Simulation summary

Q: What does DD-PBE0 on HSE06 geometries give for a substitutional vanadium impurity at the Mg site in B1 MgO (charge 0, spin 3/2, about Oh symmetry, nucleus: V with 6 O at 2.14 Å, part of the defect and with the most spin) (remark: transition-metal guests' couplings missed their lab check; the orbital term is left out, and may be large)?
A: The isotropic ⁵¹V hyperfine coupling a is -138 MHz and the axial ⁵¹V hyperfine coupling b (A∥ = a + 2b) is 0.00 MHz.